DFT results

Crystal & Case & Theory & Energy of mixing from GeS and SnS as such sheets [meV/atom] \\
\hline
SnGe3S4 & sheet & DFT (PBE) & 4.983 \\